Calculated properties

- ZnIn₂GeO₆ (space group P6̄m2): MACE-MPA-0 (machine-learned potential) elastic constant C44 56.54 GPa, Poisson's ratio (Hill average) 0.342, longitudinal speed of sound in a polycrystal 5.205 km/s, transverse speed of sound in a polycrystal 2.549 km/s, elastic Debye temperature 367.3 K
- Pb₃ZnSSe₃ (space group R3m): PBE elastic constant C44 -0.38 GPa
- wurtzite AlP (space group P63mc): PET-OMat-S (machine-learned potential) elastic constant C44 39.18 GPa
- LiGaS2 (space group P3m1): MACE-MPA-0 (machine-learned potential) elastic constant C44 19.10 GPa, Poisson's ratio (Hill average) 0.291, longitudinal speed of sound in a polycrystal 5.101 km/s, transverse speed of sound in a polycrystal 2.768 km/s, elastic Debye temperature 334.8 K
- TiAgPt₂ (space group P4/mmm): PET-OMat-S (machine-learned potential) elastic constant C44 55.67 GPa, Poisson's ratio (Hill average) 0.371, longitudinal speed of sound in a polycrystal 4.103 km/s, transverse speed of sound in a polycrystal 1.856 km/s, elastic Debye temperature 247.6 K
- Zr2Ta3N5 (space group R-3m): MACE-MPA-0 (machine-learned potential) elastic constant C44 126.5 GPa, Poisson's ratio (Hill average) 0.386, longitudinal speed of sound in a polycrystal 5.974 km/s, transverse speed of sound in a polycrystal 2.573 km/s, elastic Debye temperature 384.2 K
- ordered In₀.₅GaAl₀.₅O₃ (space group R3): MACE-MPA-0 (machine-learned potential) elastic constant C44 73.67 GPa, Poisson's ratio (Hill average) 0.300, longitudinal speed of sound in a polycrystal 7.002 km/s, transverse speed of sound in a polycrystal 3.745 km/s, elastic Debye temperature 571.6 K
- Cu2ZnGeTe4 (space group I-42m): PBEsol elastic constant C44 33.01 GPa, Poisson's ratio (Hill average) 0.313, longitudinal speed of sound in a polycrystal 3.814 km/s, transverse speed of sound in a polycrystal 1.990 km/s, elastic Debye temperature 222.1 K
- MgAg₂SiS₄ (space group I4̄): SevenNet-0 (machine-learned potential) elastic constant C44 17.49 GPa
- Sn₂GeSeTe₂ (space group P3̄m1): PET-OMat-S (machine-learned potential) elastic constant C44 40.85 GPa, Poisson's ratio (Hill average) 0.266, longitudinal speed of sound in a polycrystal 3.479 km/s, transverse speed of sound in a polycrystal 1.964 km/s, elastic Debye temperature 211.3 K
- fcc Pt: vdW-DF-cx elastic constant C44 78.36 GPa; vs experimental value: C44 = 76.5 GPa (single crystal, 300 K)
- CuAu-I ordered InGaAs2 (space group P-4m2): PBE (remark: doubtful) elastic constant C44 39.13 GPa, Poisson's ratio (Hill average) 0.275, Vickers hardness (empirical estimate) 4.270 GPa, longitudinal speed of sound in a polycrystal 4.202 km/s, transverse speed of sound in a polycrystal 2.341 km/s, elastic Debye temperature 259.0 K